Simulation summary

Formula	Symmetry	Case	Method	Remark	net spin moment [μB/atom]
CrCo5Ga4	P4/mmm, No. 123	-	optPBE-vdW	-	0.36
MnRhCl6	C2	-	MS-PBEl	-	0.50
FeCo2Ni(110)	P4mm, No. 99	7.0 Å slab	DFT-r2SCAN	-	1.80
CrWN2(11-20)	R3m, No. 160	8.5 Å slab	vdW-DF-cx	not the ground state	0.74